A Ga atom (bonded to 4 O; 3.14 Å from the defect) at an O vacancy with one H 2.0 Å away (charge -1; as H on metal; the missing O was bonded to 3 Ga; the metals nearest to the vacant site are Ga at 1.2 Å, Ga at 1.5 Å, Ga at 2.9 Å, Ga at 3.3 Å and Ga at 3.5 Å) in amorphous Ga-Zn oxide (Ga:Zn = 5:1) was studied in r2SCAN (remark: not checked against measurements; a learned potential made the glass; metals trap two of the electrons; includes a lasting rearrangement of the glass; without the cell's charged background, about 0.2 eV higher per unit of positive charge; with the core hole its sign may differ), where its initial-state contribution to the Ga 1s binding energy shift from the average over Ga atoms in the defect-free film equals 0.61 eV and its initial-state contribution to the Ga 1s binding energy shift, referenced to the same atom with no defect present equals 0.47 eV.
Within ωB97M-V//ωB97X-D3(BJ), the gas-phase ion-pair formation e⁻ + SbCl2(NiPr2) → SbCl2⁻ + NiPr2⁺ (rearranged) + e⁻ (remark: not checked against measurements; a ground state's spin is unsure) is found to have a thermodynamic energy threshold E_thr at 0 K of 5.10 eV.
Within r2SCAN, hexagonal CoSn [P6/mmm, No. 191] (CoSn-type structure, in shear on (0001) along [-12-10], other stresses relaxed) (remark: run without spin, though a magnetic state lies lower at the highest stress) is found to have a relative volume change at 1.4% shear strain of 0.0 %, a relative volume change at 3.5% shear strain of 0.1 %, a relative volume change at 7% shear strain of 0.3 %, a relative volume change at 10.5% shear strain of 0.6 %, a relative volume change at 14% shear strain of 1.1 % and a relative volume change at 17.5% shear strain of 1.6 %.
the metathesis reaction MoI4 + SiH2Cl2 → MoHI3 + SiHCl2I in the gas phase was studied in ωB97M-V//ωB97X-D3(BJ) (ωB97X-V for some structures) (remark: not checked against measurements), where its ΔH‡ (298 K, triplet path, vs. separated reactants) equals 84.2 kJ/mol.
Within HSE06 ΔSCF on r2SCAN geometries, a Ga atom (neighbours O at 1.95, 1.96, 1.98 and 2.12 Å; H at 1.55 Å; nearest metal Ga at 2.82 Å; 1.55 Å from the defect) at interstitial H (charge -1; as H on metal; nearest metals Ga at 1.5 Å, Zn at 2.1 Å, Ga at 2.7 Å, Zn at 2.9 Å and Ga at 3.1 Å) in amorphous Ga-Zn-O with Ga:Zn = 1:1 (remark: not checked against measurements; a learned potential made the glass; usually not the lowest form at this charge; includes a lasting rearrangement of the glass; without the cell's charged background, about 0.2 eV higher per unit of positive charge) is found to have a Ga 2p core-level shift (CLS) from the mean Ga binding energy in the pristine film of -0.25 eV.
a ZrSSe (S-Zr-Se from the bottom) on PtSe2 bilayer in AbC CbA stacking (sites lettered from the bottom, anions in capitals, strained to a common lattice) was studied in rev-vdW-DF2 (remark: not checked against measurements), where its electrostatic potential step Δφ across the slab (vacuum above minus below) equals -256.5 mV.
the second intermediate in the aqueous cleavage of the Zr-O bond of Zr(OH)3-OZr(OH)3 (a cluster model of ZrO2) by acetic acid (3 further explicit waters, etchant at 1 mol/L, a path on which the metal first binds the new group; at this point: with the bond whole and a new group other than water on the metal) was studied in ωB97M-V/SMD//B3LYP-D4, where its Zr-O WBO (bond to leaving group) equals 0.20, its intrinsic atomic orbital (IAO) charge on the Zr center equals 1.73 e and its IAO charge on the leaving O equals -0.70 e.
Si incorporated on the P sublattice in cubic InP [F-43m, No. 216] (charge 0, spin 1/2, about Cs symmetry, nucleus: P with 4 In at 2.56 to 2.57 Å, 4.2 Å from the atom with the most spin, mean of 2 alike) was studied in HSE06 (remark: sensitive to the k-mesh), where its Voronoi spin population of the atom equals 0.059 electrons, its PAW-sphere s spin population of the atom equals 0.001 electrons and its l = 1 component of the spin population in the atom's PAW sphere equals 0.034 electrons.
Within r2SCAN+rVV10, an M-phase (P21/c) Hf0.5Zr0.5O2 (001) film with 6 layers of metal ions and vacuum on both sides (Hf and Zr in alternate planes, 2×1 cell, bare, doped with 2 Gd for Hf and 1 O vacancy per 53 Å² cell, dopants in the second cation layer at the face with the lower vacuum level before doping) (remark: not checked against measurements; includes a lasting rearrangement of the host; the k-mesh can miss a band edge; 4f levels left out) is found to have an E_vac − E_VBM at the face with the higher vacuum level before doping of 8.11 eV, an IE at the face with the lower vacuum level in the undoped film of 7.05 eV, an electron affinity at the face with the higher vacuum level before doping of 4.21 eV, an electron affinity at the face with the lower vacuum level before doping of 3.16 eV and a calculated E_gap (counting any surface states) of 3.90 eV.
Within RPBE-D3(0) on r2SCAN+rVV10 geometries, a lone Si atom on free-standing monolayer h-BN with a four-atom defect hole consisting of one N site and its three neighbouring sites (remark: barely checked against measurements) is found to have an adsorption energy at the most favorable site (isolated-atom reference, positive if exothermic) of 7.24 eV and an energy relative to an adatom on the pristine sheet, at its deepest site of -6.58 eV.
Within rev-vdW-DF2//r2SCAN+rVV10, the reaction Co(HCOO)* + HCOOH(g) → Co(HCOO)2* + 0.5 H2(g) at the added Co atom (originally bonded to 3 Co) on Co(0001) surface with an adatom (1.31 nm² cell) (remark: not checked against measurements; a state may be metastable) is found to have a reaction energy ΔE for taking up the ligand of -1.02 eV.
Within r2SCAN molecular dynamics, one impact of a neutral 25 eV Ar atom on hydroxylated m-HfO2 (-111) bearing 2.3 on-top and 2.3 bridge-bonded OH/nm², after replacement of OH by Cl at 3.1/nm² (incident along the normal, on a line that passes 0.33 Å from Hf 1.4 Å below the top and 1.66 Å from O 0.9 Å below the top, slab at 0 K) (remark: not checked against measurements; one trajectory, not a mean) is found to have a KE of reflected Ar of 11.67 eV, a final-to-initial energy ratio of scattered Ar of 46.7 %, a θf (scattered Ar, from normal) of 19 degrees and an angle between the incident and final velocities of the scattered Ar of 161 degrees.
A C atom (in C2H5N; bonded to 2 H and N, and to 2 W of the surface) of the adsorbed product of the step NMe2* → MeN=CH2* + H* (earlier: NMe2 is adsorbed alone) on bare (110)-oriented tungsten surface (coverage 0.88 per nm²) was studied in RPBE ΔSCF on r2SCAN+rVV10 geometries (remark: its lab check passed, but had no case like this; the product may have lower forms), where its C 1s core-level binding energy relative to EF (calibrated against one experimental peak) equals 285.16 eV.
The band of the Mo-O stretch of O bonded to C and three Mo (the higher in wavenumber of 2 such; one mode per cell) at the reacting site before the step OMe* → O* + CH3* (earlier: OMe is adsorbed alone) on Mo(110) with no preadsorbed species (1.1 nm² cell) was studied in r2SCAN+rVV10, where its average bond length for the stretching mode equals 2.132 Å, its interatomic force constant along the bond axis, from the Cartesian Hessian equals 7.9 eV/Å² and its proportion of the band due to the named motion equals 79 %.
Within rev-vdW-DF2 on r2SCAN+rVV10 geometries, one Ar atom in amorphous Hf2Si2O5N2 network (at one cell's lowest site, centred 2.61 Å from the nearest atom of the undisturbed glass, closest contact Ar to O 2.81 Å) (remark: not checked against measurements; a learned potential made the glass) is found to have a solution energy (relative to the free gas, negative if bound) of 0.31 eV.
Within binary-encounter-Bethe (BEB) theory on G0W0 levels//ωB97X-D3(BJ), gaseous Zn(OtBu)2 (name: bis(tert-butoxo)zinc) (remark: this method missed its lab check) is found to have a total electron-impact ionization cross section at the peak of 29.0 Å².
Within r2SCAN, Sb_i migration in orthorhombic IrSi [Pnma, No. 62] (axes b < a < c) (remark: not checked against measurements) is found to have an activation energy for migration in the [010] direction of 2.86 eV, a migration barrier in all three dimensions of 3.15 eV and a highest saddle-point energy along the Sb diffusion path relative to bulk Sb of 5.76 eV.
Within r2SCAN-D4/SMD//B3LYP-D4, Ti–N bond cleavage in TiF3-NHTi(OH)3 (a cluster model of an oxidized titanium nitride surface) by HF in aqueous solution (3 further explicit waters, etchant at 1 mol/L, a path on which the metal first binds the new group) (remark: this method missed its lab check; the metal has fewer neighbors than in many solids, so may react far more easily than its film; the metal may hold too few waters; ωB97M-V's barriers on metals are below measured ones; forms with a further bridge, which can be much lower, were left out) is found to have a largest free energy barrier at 25 °C measured from the reactants or any preceding minimum of 33.9 kJ/mol and a per-bond log10 TST rate (rate in s⁻¹) for 1 M etchant at T = 25 °C of 6.9.
Within RPBE//rev-vdW-DF2, the reaction SiH3N(CH3)2* → N(CH3)2* + SiH3* on Ni-terminated δ-Ni2Si(100) (axes b < a < c) precovered with 3.8 N(CH3)2 per nm² (1.05 nm² cell) (remark: the barrier may be too high, as the path starts above the reactants' lowest state; the layer rearranges into a higher form than its reference, and a lower one may exist) is found to have an ETS − E(gas-phase reactant) of 2.64 eV and a change in transition-state energy from the clean surface, with both energies relative to the gas of 2.74 eV.
a ferroelectric Pca2_1 ZrO2(001) film sandwiched between Mo(110) electrodes under short-circuit conditions (8 cation planes thick, bcc Mo strained to fit the film, abrupt single-domain model, polarization counted from cubic fluorite, with 1/2 H added for each outermost cation at its top interface, polarized toward the top interface) was studied in PBEsol with a finer k-mesh on r2SCAN+rVV10 geometries (remark: not checked against measurements; includes any change in the interface's reconstruction), where its energy change from the stoichiometric interface, relative to H2 at 0 K, uncorrected equals -0.72 eV per H added.
an extra Ti atom in amorphous Ni60Nb40 (relaxed from the largest voids, mean over sites) was studied in r2SCAN (remark: a learned potential made the glass), where its Bader effective charge of Ti at the easiest hop's saddle, positive for electron loss equals 1.18 e, its Bader atomic volume of Ti at the saddle point of the lowest-barrier jump equals 10.4 Å3, its local magnetic moment of Ti at the transition state of the lowest-barrier jump equals 0 μB and its distance from Ti to its nearest atom at the easiest hop's saddle equals 2.28 Å.
Within B3LYP-D4/C-PCM, the third transition state in the aqueous cleavage of the Si-Si bond of SiH3-SiH3 (a cluster model of silicon) by OH⁻ (2 further explicit waters, etchant at 1 mol/L, associative path; at this point: H transfer) is found to have a silicon–silicon separation along the bond to the leaving group of 4.116 Å and an imaginary frequency (absolute value) of 1027 1/cm.
The reaction Hf(OCH3)* + F* + Si(CH3)3(OCH3)(g) → Hf(OCH3)2* + SiF(CH3)3(g) at the added Hf atom (originally bonded to 6 F) on HfF4(100) with a single HfF4 unit added (1.52 nm² cell) was studied in r2SCAN+rVV10 (remark: not checked against measurements), where its reaction energy ΔE for taking up the ligand equals -0.49 eV.
the reaction Cu(P(CH3)3)(acac)* → Cu(P(CH3)3)* + acac* on Al-terminated θ-CuAl2(001) precovered with 16.4 H per nm² (1.83 nm² cell, acac: acetylacetonate) was studied in optB88-vdW//rev-vdW-DF2 (remark: the same calculation in rev-vdW-DF2 missed its lab check on clean surfaces' barriers; the surface itself rearranges; a bond is so stretched that an adsorbate may be little more than its pieces; the layer rearranges into a higher form than its reference, and a lower one may exist; an adsorbed state may be short-lived; it may split as it lands; may include a further rebuilding of the surface; further bonds break past the saddle), where its transition-state energy relative to the adsorbed reactant equals 0.10 eV.